First-principles data

At the GLLB-SC level, Zr2O(AsO4)2 [C2/m, no. 12] shows a calculated Eg,dir − Eg (GLLB-SC) of 0.04 eV.